Simulation summary

DFT (r2SCAN) predicts that the (001) surface of LaSc2Ga4 in Immm (8.8 Å film) has a specific surface energy of 0.98 J/m². DFT (PBEsol) predicts that La4Cu2O in #139 has a lowest Γ-point phonon frequency excluding acoustic modes (imaginary reported as negative) of 46.69 cm⁻¹.